Computed values

We ran DFT-r2SCAN on BaRh₂O₆ (space group P3̄1m, trigonal) and found that its occupation n_5p per Ba atom is 5.9, its occupied Ba 5p band center relative to the Fermi level is -11.28 eV, its occupation n_4d per Rh atom is 6.7, its occupied Rh 4d band center relative to the Fermi level is -4.19 eV, its occupation n_2p per O atom is 4.8 and its occupied O 2p band center relative to the Fermi level is -3.50 eV. We ran r²SCAN+rVV10 on SrSb₂S₄ (space group Cc, monoclinic) and found that its average volume per atom is 25.5 Å3/atom. When YMgSi (space group P-62m) is calculated with DFT-r2SCAN, the magnetic moment per atom is 0.29 Bohr magnetons per atom. When TiVWMn (space group F4̄3m, cubic) is calculated with DFT-r2SCAN, the occupation n_3d per Ti atom is 2.9, the occupied Ti 3d band center relative to the Fermi level is -1.80 eV, the occupation n_3d per V atom is 4.0, the occupied V 3d band center relative to the Fermi level is -1.60 eV, the occupation n_5d per W atom is 5.1 and the occupied W 5d band center relative to the Fermi level is -2.47 eV.